DFT results

monoclinic Sn3Si2GeC6 in Cm
functional: HSEsol
remark: doubtful: it includes the strain energy of another functional's geometry
energy of mixing from SnSiC2 and SnGeC2 in the R3m structure: -3.510 meV/atom